Compound & Symmetry & Case & Theory & Remark & Result & expt. \\
\hline
Mg3PBr3 & Pm-3m & - & DFT-LDA & without LO-TO splitting & ω$_{max}$(Γ) 265 1/cm & - \\
chalcopyrite ZnSnP2 & I-42d & - & HSE06 hybrid DFT & - & theoretical band gap 1.70 eV & band gap 1.45 eV (chalcopyrite, 300 K, direct, undoped) \\
orthorhombic SnGe$_4$Si & Imm2 & under an applied pressure of 3 GPa & r2SCAN meta-GGA & - & volume per atom 23.3 Å³/atom & - \\
trigonal BiSnIn$_2$Ni & P3m1 & - & r2SCAN meta-GGA & - & theoretical band gap 0.00 eV & - \\